At the DFT (PBEsol) level, SiC in P6₃mc, no. 186 shows a lattice constant a of 3.080 Å, a lattice constant c of 40.31 Å, a density of 3.216 g/cm³, a mean distance to the nearest neighbour of 1.886 Å, a shortest distance from Si to its first shell of neighbours of 1.885 Å and a longest distance from Si to its first shell of neighbours of 1.895 Å. In experiments on SiC (hexagonal, P63mc), the density is 3.2 g/cm³ (300 K).
At the DFT (PBEsol) level, ordered Zr₀.₂₅Ti₀.₇₅Si₀.₇₅Ge₀.₂₅ in Pm, no. 6 (biaxially strained by -0.75% in the (010) plane) shows a lattice constant a of 5.040 Å, a lattice constant b of 3.705 Å, a lattice constant c of 6.590 Å, a density of 5.286 g/cm³, a mean distance to the nearest neighbour of 2.518 Å and a shortest distance from Si to its first shell of neighbours of 2.404 Å.